{"formula": "pristine AlN(101̄0)", "case": "recoil ejection of N from the surface, one trajectory with 11.28 eV imparted along the outward normal to the topmost atom, N, held to the surface by 3 N-Al bonds, 0.93 nm² surface cell at 0 K", "xc": "r²SCAN molecular dynamics", "rise of the N (at 51.02 fs) [Å]": 3.57, "rise of the N (at 61.87 fs) [Å]": 4.01, "rise of the N (at 75.2 fs) [Å]": 4.51}
{"formula": "rearranged form of bare β-Si3N4(0001)", "case": "recoil ejection of N from the surface, single recoil event of 11.79 eV, N knocked outward at 0° to the surface normal, starting 0.46 Å below the highest atom, 3 N-Si bonds to the substrate, 1.50 nm² supercell at 0 K", "xc": "r²SCAN molecular dynamics", "rise of the N (at 4.33 fs) [Å]": 0.54, "rise of the N (at 9.3 fs) [Å]": 1.07, "rise of the N (at 14.44 fs) [Å]": 1.50, "rise of the N (at 22.12 fs) [Å]": 2.00, "rise of the N (at 33.04 fs) [Å]": 2.53, "rise of the N (at 48.13 fs) [Å]": 3.05}